[DFT-PBEsol] Ag2CdVTe4 in I-42m, -1.5% uniaxial strain along [001]: cell volume per atom = 30.4 Å³ per atom
[r2SCAN+D4] Zn5MgS2Se2Te2 in P1: cell volume per atom = 23.7 Å³ per atom
[DFT-PBEsol] In2BAs2Sb in Imm2: Hill shear modulus = 35.85 GPa, modulus of elasticity (Hill average) = 90.92 GPa, polycrystalline Poisson's ratio ν (Hill average) = 0.268, empirically estimated Vickers hardness = 5.413 GPa, longitudinal sound speed in the polycrystalline material = 4.397 km s⁻¹, polycrystalline shear wave velocity = 2.474 km s⁻¹
[optB88-vdW] Hg3Ti2Hf in P4/mmm (remark: doubtful: it includes the strain energy of another functional's geometry): E_f = 0.02 eV per atom